Calculated properties

crystal; symmetry; method; result
InGeSb; P3̄m1, no. 164; r²SCAN+rVV10; formation energy per atom 0.01 eV/atom
Ca₃NBr₃; P2₁/m, no. 11; r2SCAN; "mass density 3.56 g cm⁻³; energy above the lowest-energy combination of other phases 27 meV per atom; E_coh per atom 4.05 eV/atom"
Sn₂AgSb₃; Cc, no. 9; HSE06; theoretical bandgap 0.00 eV
Pt₆Fe₅Ge; Immm, no. 71; r2SCAN; total magnetic moment per atom 1.48 Bohr magnetons per atom